Simulation summary

Fe$_{3}$Ta in R$\bar{3}$m was studied in DFT-r2SCAN, where its crystal density equals 11.09 g cm⁻³, its energy relative to competing phases equals 74 meV atom⁻¹, its cohesive energy (E$_{coh}$) equals 5.48 eV atom⁻¹ and its D(E$_{F}$) equals 0.64 per eV per atom.

Within r2SCAN+rVV10, Pd$_{3}$NbTe$_{3}$ in P2$_{1}$/m is found to have an E$_{f}$ of -0.37 eV atom⁻¹.